Simulation summary

Q: What does MACE-MPA-0 (machine-learned potential) give for Au2HgSiTe4 (space group I-42m)?
A: The mean atomic volume is 32.1 Å³/atom.

Task: estimate the r2SCAN+SOC result for intermetallic BaGa4Al3 (space group P4/mmm).
Answer: mean atomic volume 21.6 Å³/atom

Q: What does HISS give for the scandium indium sulfide ScIn2S4 (space group Imma)?
A: The mean atomic volume is 22.9 Å³/atom.

Task: estimate the HISS result for BaCa (space group P4/mmm).
Answer: mean atomic volume 57.0 Å³/atom